Q: What does HSE06 hybrid DFT give for Si-site Zr in β-Si3N4 (charge -1, spin 1/2, about Cs symmetry, nucleus: Si with 4 N at 1.67 to 1.74 Å, 3.25 Å from the atom with the most spin)?
A: The net spin on the atom (in its Voronoi cell) is 0.005 electrons, the net s spin on the atom (in its PAW sphere) is 0.002 electrons and the net p spin on the atom (in its PAW sphere) is 0.003 electrons.

Task: estimate the DD-r2SCAN result for a C interstitial in wurtzite AlN (P6_3mc) (spin-polarized, total moment 2 μB at charge state 0 and 1 μB at charge state -1, not the lowest-energy structure but a metastable one at charge state 0) (remark: the spin is unsure; such values missed their lab check).
Answer: emission width at 0 K (electron capture at charge 0) 0.61 eV and emission width at 0 K (hole capture at charge -1) 0.59 eV

Task: estimate the HSE06-D3(BJ)//r2SCAN+rVV10 result for the etch step (*NH)(*O)SiF2 + HF(g) + HF(g) → (*O)SiF3···*NH2 + HF(g) (HF adding across the Si-N back bond, with a second HF as the proton's relay; once the site has reacted with 1 HF) on amorphous Si2N2O with 1.7 NH2, 3.4 OH and 3.4 NH per nm² (at the Si that starts bonded to F at 1.58, F at 1.60, O at 1.62 and N at 1.68 Å, 1.18 nm² cell) (remark: not checked against measurements; one patch of a glass that a learned potential made; one site of one small amorphous model; the surface is metastable, as it has a lower form).
Answer: co-adsorption energy of both molecules before reaction (negative if bound) -1.18 eV and reaction energy (from the separated reactants to the separated products, at the best site found) -0.41 eV

Q: What does HSE06 hybrid DFT give for a regular Si-Ge bond near the interface of SiO2 on Ge(001) (0.2 Å into the amorphous SiO2 from interface 2, total charge 0, reaction: Si-Ge + H2 → Si-H + H-Ge) (remark: one path at one site in one model; the reactants have a lower arrangement; not checked against measurements)?
A: The energy of the initial state relative to the neutral site alone and H2 in the gas is 0.14 eV.

Task: estimate the r2SCAN+rVV10 result for a free-standing (001) film of 6 cation layers cut from tetragonal (P42/nmc) HfO2 (indexed on a 3.6 × 3.6 × 5.2 Å cell, with 4 H2O taken up on each face per 25 Å² cell) (remark: not checked against measurements; the film left that phase as it relaxed, and what it became depends on the search).
Answer: excess stress per face along the cell's 5.04 Å edge (positive if tensile) -1.53 N/m, excess stress per face perpendicular to the cell's 5.04 Å edge (positive if tensile) 0.61 N/m and magnitude of the shear excess stress per face along the cell's 5.04 Å edge 0.26 N/m

Q: What does r2SCAN meta-GGA give for interstitial hydrogen near the interface between HfO2 and Si(001) (3.7 Å into the Si from interface 1, the upper (001) face of Si against HfO2, bonded to 2 Si at charge +1, bonded to 1 Si at charge -1, Fermi level at the VBM of Si, against H2 molecules) (remark: one site in one model; not checked against measurements)?
A: The formation energy (charge +1) is 0.94 eV and the formation energy (charge 0) is 1.45 eV.

Q: What does harmonic transition-state theory on r2SCAN+rVV10//rev-vdW-DF2 give for CH3C(C)C(C)CH3(ads) → CH3C(C)CCH3(ads) + C(ads) on Ru(0001) (remark: the same calculation in rev-vdW-DF2 missed its lab check on barriers)?
A: The log10 of the forward rate constant in s⁻¹ (200 °C) is 0.0, the log10 of the forward rate constant in s⁻¹ (300 °C) is 2.3, the log10 of the forward rate constant in s⁻¹ (400 °C) is 3.9 and the log10 of the backward rate constant in s⁻¹ (300 °C, per site at unit coverages) is 3.2.

Q: What does PBEsol on rescaled r2SCAN geometries give for a free-standing 0.67 nm thick (100) film of Mo3Si (Pm-3n) (5 atomic layers, both faces Mo/Si-terminated, 300 K, current along the less conductive in-plane <100> axis) (remark: not checked against measurements)?
A: The ballistic conductance per width is 6.64 G₀/nm, the ballistic conductance per cross-sectional area is 0.770 ×10¹⁵ S/m², the ratio to the bulk's ballistic conductance per area is 0.950 and the ratio to the bulk's conductivity (at the same constant relaxation time) is 0.713.

Q: What does CCSD(T)//ωB97X-D3(BJ) give for the reaction CuCl(g) + Si2Cl6(g) → Cu(SiCl3)(g) + SiCl4(g) (remark: not checked against measurements; its basis overbinds saddles with such heavy atoms, so the barrier is probably too low)?
A: The activation enthalpy at 298 K (from separated reactants, singlet path) is -15.0 kJ/mol.

Q: What does ωB97M-V//r2SCAN+rVV10 give for ZnEt2 adsorbed on hydroxylated hexagonal La2O3(0001), with 10.0 OH per nm² (coverage 0.83 per nm², intact) (remark: not checked against measurements; one of several forms of this termination; the surface is metastable, as it has a lower form)?
A: The adsorption energy (negative if bound) is -1.26 eV.

Task: estimate the ωB97M-V/SMD//B3LYP-D4 result for the aqueous cleavage of the Ta-N bond of TaO(OH)2-NHTaO(OH)2 (a cluster model of the oxidised surface of a nitride of Ta) by HO2⁻ (keeping its O-O bond) (3 extra explicit H2O, [etchant] = 1 M, incoming ligand coordinates to the metal first) (remark: this method missed its lab check; includes the metal's uptake of water; the metal may hold too few waters; forms with a further bridge, which can be much lower, were left out).
Answer: electronic energy of the reactant complex relative to the separated reactants -249.4 kJ/mol, electronic energy of the first transition state relative to the separated reactants (Ta-O forms and H transfer) -198.1 kJ/mol, electronic energy of the intermediate relative to the separated reactants (with the bond whole and a new group other than water on the metal) -260.2 kJ/mol, electronic energy of the second transition state relative to the separated reactants (Ta-N breaks) -205.3 kJ/mol and electronic energy of the product complex relative to the separated reactants -268.8 kJ/mol

Q: What does rev-vdW-DF2//r2SCAN+rVV10 give for the etch step (*Ge)SiF3 → *GeF + SiF2(g) (SiF2 leaving; once the site has reacted with 2 F2; Ge in place of three of the site's Si neighbours) on Si(100) 2×1 with both atoms of every dimer bearing one F (1.18 nm² slab cell) (remark: not checked against measurements)?
A: The reaction energy (to the adsorbed products, before desorption) is 2.41 eV.

Task: estimate the PBE0-D3(BJ)//ωB97X-D3(BJ) result for the gas-phase ion-pair formation e⁻ + B2(OH)4 → HOBB(OH)2⁺ + OH⁻ + e⁻ (parent molecule: tetrahydroxydiboron) (remark: not checked against measurements; a structure keeps a stray imaginary mode).
Answer: thermochemical threshold energy at 0 K 10.82 eV

Task: estimate the harmonic transition-state theory on RPBE//rev-vdW-DF2 result for the step H2O* + Cl* → HCl* + OH* on Al3Ti(110) with Al termination (remark: a lower minimum lies just before the saddle).
Answer: log10 of the forward rate constant in s⁻¹ (200 °C, per site at unit coverages) 6.5, log10 of the forward rate constant in s⁻¹ (300 °C, per site at unit coverages) 7.4 and log10 of the forward rate constant in s⁻¹ (400 °C, per site at unit coverages) 8.0

Q: What does LAK with a full core hole on r2SCAN geometries give for an O atom (neighbours Zn at 1.98 Å (which has 4 O), Zn at 1.99 Å (4 O), Zn at 2.06 Å (3 O), In at 2.10 Å (5 O); 2.74 Å from the defect) at an O vacancy (charge 0; the missing O was bonded to 2 In and 2 Zn; nearest metals Zn at 1.6 Å, Zn at 1.8 Å, In at 1.9 Å, In at 2.8 Å and Zn at 2.9 Å) in amorphous In-Zn-O with In:Zn = 1:3 (convolved with a 1 eV broadening function, energies calibrated on the observed peak of ZnO) (remark: such values missed their lab check; a learned potential made the glass)?
A: The onset of the O K-edge absorption (where the cross-section reaches 0.25 Mb) is 531.59 eV, the centroid of the O K-edge absorption (over 528 to 548 eV) is 538.53 eV, the peak energy of the O K-edge absorption (1st of 3 peaks) is 535.6 eV, the peak energy of the O K-edge absorption (2nd of 3 peaks) is 539.0 eV and the peak energy of the O K-edge absorption (3rd of 3 peaks) is 545.1 eV.

Task: estimate the r2SCAN+rVV10//rev-vdW-DF2 result for the reaction Cu(dmap)2* → Cu(CH3N(CH3)CH2CH(CH2)O)(dmap)* + H* on Al-terminated θ-CuAl2(001) (dmap: 1-dimethylamino-2-propoxide) (remark: this method puts whole depositions too far uphill; a bond is so stretched that an adsorbate may be little more than its pieces).
Answer: reaction energy (each species adsorbed separately) 0.26 eV

Q: What does optB88-vdW//PBE0-D3(BJ) give for the gas-phase reaction Al(N(CH3)2)2(CH3) → AlH(N(CH3)2)(CH3) + CH3NCH2 (remark: the same calculation in ωB97M-V missed its lab check on main-group barriers; the saddle lies below the separated products)?
A: The activation enthalpy at 298 K (one step) is 152.9 kJ/mol.

Task: estimate the TASK on r2SCAN geometries result for ZnO (hexagonal, P63mc) with 6.25% In occupancy on the Zn site (2.6×10²¹ cm⁻³) (periodic charge-neutral doping, pristine r2SCAN lattice constants, SOC not included) (remark: the same calculation in HSE06 missed its lab check).
Answer: rise of the absorption edge (undoped host with as many electrons in rigid bands) 1.948 eV, optical effective mass (undoped host with as many electrons in rigid bands) 0.559 m_e and unscreened plasma energy (undoped host with as many electrons in rigid bands) 2.55 eV

Task: estimate the r2SCAN-D4/SMD//B3LYP-D4 with 12 explicit outer waters result for the aqueous half-reaction [WO(OH)(H2O)4]²⁺ + e⁻ ⇌ [W(OH)3(H2O)3]⁺ (remark: the method's mean absolute error on like measurements is 0.30 V).
Answer: standard reduction potential vs SHE -0.94 V

Q: What does detailed balance with unit sticking on optB88-vdW//rev-vdW-DF2 give for CH2CHI_ads on platinum (111) (remark: the same calculation in rev-vdW-DF2 missed its lab check on binding energies)?
A: The log10 of the desorption rate constant in s⁻¹ (200 °C) is -3.8, the log10 of the desorption rate constant in s⁻¹ (300 °C) is 0.0 and the log10 of the desorption rate constant in s⁻¹ (400 °C) is 2.6.

Q: What does RPBE//r2SCAN+rVV10 give for the etch step (*O)2SiF2 + CHF3(g) → (*O)SiF3 + *OCHF2 (CHF3 breaking the Si-O back bond; once the site has reacted with 1 HF) on amorphous SiO2 slab terminated with OH at an areal density of 4.1 nm⁻² (site: Si, initial bonds: F 1.57 Å, F 1.58 Å, O 1.60 Å, O 1.61 Å, bond broken: 1.61 Å, cell area: 1.45 nm²) (remark: r2SCAN+rVV10 missed its lab check on barriers; one patch of a glass that a learned potential made; one site of one small amorphous model; the saddle may be that of another motion; the surface is metastable, as it has a lower form)?
A: The activation barrier (from the adsorbed state) is 2.67 eV, the transition-state energy (relative to the separated reactants) is 2.81 eV, the reverse barrier is 2.71 eV and the overall barrier (largest rise from any state to a later one) is 2.81 eV.

Q: What does r2SCAN meta-GGA give for Si-site Pd in TiSi2 (Fddd) (chemical-potential range limited by precipitation of the pure elements or by vacancies forming spontaneously, without other compounds as competing phases) (remark: not checked against measurements)?
A: The solution energy (Ti-rich, Pd from bulk Pd) is 0.36 eV and the solution energy (Si-rich, Pd from bulk Pd) is 1.15 eV.

Q: What does HSE06 on r2SCAN+rVV10 geometries give for In-doped m-HfO2 (P21/c), 6.25 cat% In, with 1.56% compensating O vacancies (εxx = εyy = +2% referred to the polar phase's (111) plane, this phase's own lowest-energy orientation, one SQS realization, Hf30In2O63) (remark: not checked against measurements)?
A: The theoretical band gap (counting any defect levels) is 4.83 eV.

Task: estimate the optB88-vdW//rev-vdW-DF2 result for the elementary step CH2NC(CH3)NC* + * → CHNC(CH3)NC* + H* on Ir(111) (remark: not checked against measurements).
Answer: reaction energy (each species adsorbed separately) -0.10 eV